DFT results

AlGaInN$_{3}$ [P2$_{1}$]; PBEsol; a-axis length: 5.662 Å; unit-cell edge length b: 5.274 Å; unit-cell parameter c: 5.667 Å; density: 5.739 g cm⁻³; average distance from each atom to its closest neighbor: 1.944 Å; β (conventional cell): 119.9 °
ZnPd$_{2}$Lu$_{4}$Mg [R$\bar{3}$m], under biaxial strain of +2.4% in the (0001) plane; PBE; a-axis length: 5.076 Å; unit-cell parameter c: 23.89 Å; density: 9.367 g cm⁻³; average distance from each atom to its closest neighbor: 2.960 Å; shortest Mg–neighbor distance in the first coordination shell: 3.115 Å; longest center-to-vertex distance in the Mg coordination polyhedron: 3.467 Å
Cr$_{2}$Sm$_{3}$P$_{3}$ [Cmcm]; PBE; a-axis length: 3.986 Å; unit-cell edge length b: 11.36 Å; unit-cell parameter c: 13.80 Å
GaFeCd$_{4}$O$_{7}$ [P6$_{3}$/mmc]; PBE+U; a-axis length: 3.443 Å; unit-cell parameter c: 36.42 Å
ditantalum pentoxide [I4/mmm]; PBEsol; a-axis length: 5.252 Å; unit-cell parameter c: 9.590 Å; density: 5.548 g cm⁻³; average distance from each atom to its closest neighbor: 1.909 Å; shortest O–neighbor distance in the first coordination shell: 1.887 Å; longest center-to-vertex distance in the O coordination polyhedron: 1.926 Å [observed: Ta2O5 (orthorhombic): density = 8 g/cm³]
SnZn$_{2}$GeO$_{6}$ [R3], under biaxial strain of +1.2% in the (0001) plane; LDA; a-axis length: 5.163 Å; unit-cell parameter c: 13.49 Å; density: 6.688 g cm⁻³; average distance from each atom to its closest neighbor: 1.941 Å; shortest Ge–neighbor distance in the first coordination shell: 1.885 Å; longest center-to-vertex distance in the Ge coordination polyhedron: 1.958 Å
Al$_{3}$Mg [Cmmm], under biaxial strain of +1.5% in the (001) plane; PBEsol; a-axis length: 5.902 Å; unit-cell edge length b: 8.285 Å; unit-cell parameter c: 2.904 Å; density: 2.461 g cm⁻³; average distance from each atom to its closest neighbor: 2.904 Å; shortest Mg–neighbor distance in the first coordination shell: 2.904 Å
InNi$_{2}$Sb [Pmn2$_{1}$], ε_[100] = -1%, uniaxial; PBE; a-axis length: 3.761 Å; unit-cell edge length b: 6.055 Å; unit-cell parameter c: 6.026 Å; density: 8.567 g cm⁻³; average distance from each atom to its closest neighbor: 2.562 Å; shortest Sb–neighbor distance in the first coordination shell: 2.493 Å
Sb2TiAlO6 [Pmm2]; rev-vdW-DF2; a-axis length: 3.703 Å; unit-cell edge length b: 7.396 Å; unit-cell parameter c: 4.518 Å; density: 5.561 g cm⁻³; average distance from each atom to its closest neighbor: 1.918 Å
cubic barium metatitanate; PBE; a-axis length: 4.033 Å; density: 5.902 g cm⁻³; average distance from each atom to its closest neighbor: 2.184 Å; shortest O–neighbor distance in the first coordination shell: 2.017 Å; longest center-to-vertex distance in the O coordination polyhedron: 2.017 Å [observed: a = 4.012 Å (cubic perovskite, phase stable above 393 K), density = 6.017 g/cm³ (cubic, above 393 K)]
RuTaN$_{2}$ [P$\bar{6}$], at 6 GPa; PBE; a-axis length: 5.132 Å; unit-cell parameter c: 5.737 Å; density: 11.80 g cm⁻³; average distance from each atom to its closest neighbor: 2.029 Å; shortest Ta–neighbor distance in the first coordination shell: 2.134 Å; longest center-to-vertex distance in the Ta coordination polyhedron: 2.159 Å
VTiO$_{4}$ [Pmc2$_{1}$], under biaxial strain of +2% in the (001) plane; PBE; a-axis length: 3.885 Å; unit-cell edge length b: 8.972 Å; unit-cell parameter c: 5.817 Å; density: 2.667 g cm⁻³; average distance from each atom to its closest neighbor: 1.840 Å; shortest O–neighbor distance in the first coordination shell: 1.770 Å